Calculated properties

Calculations on a surface N atom (bonded to 2 Si, and to Al of the adsorbate; 0.4 Å below the adsorbate-free surface's top heavy atom; one of 3 alike) beside reacted AlCl3 (split into Al (on N) and 3 × Cl (on Si)) on pristine (0001) facet of β-phase Si3N4 (θ = 0.67 nm⁻²) with r²SCAN on r²SCAN+rVV10 geometries (remark: the surface is metastable, as it has a lower form; other products may be lower) yield a N Bader charge (ground state) of -2.29 e and a QTAIM charge of N in the presence of the core hole, including the hole's charge of -1.71 e.